Simulation summary

compound, system, theory, remark, activation barrier from the adsorbed reactant [eV]
CNC(CH3)NC* → CH3CNC* + CN* on Ru(0001), -, RPBE//rev-vdW-DF2, -, 1.89
"loss of one H atom from adsorbed NH2N to the Mo(111) surface, leaving NHN* and H*", -, rev-vdW-DF2, this method missed its lab check, 0.83
H2(ads) → 2 H(ads) on Cp-covered Rh(111) (1.3 Cp nm⁻²), surface cell area 1.57 nm², r²SCAN+rVV10//rev-vdW-DF2, the same calculation in rev-vdW-DF2 missed its lab check on clean surfaces' barriers; it may split as it lands; the slab's lower magnetic state isn't used, 0.00